DFT results

According to transition-state theory on rev-vdW-DF2//r²SCAN+rVV10, the reaction Ge2H6(g) → Ge2H5* + H* (dissociative adsorption) at two neighbouring rebonded atoms at a step's foot (bare Si and bare Si) on clean Si(001)-(2×1) with rebonded SB steps (4.73 nm² surface cell) (remark: r2SCAN+rVV10 missed its lab check on barriers; the steps were kept buckled, though a level form with spins is lower in some methods) has a log10(rate/s⁻¹) per free site from the gas at 1 Torr, 800 °C of 4.1 and a log10(rate/s⁻¹) per free site from the gas at 1 Torr, 1000 °C of 3.7.